YAsS4 (space group P-1); r2SCAN+D3(BJ); electron effective mass: 0.76 m_e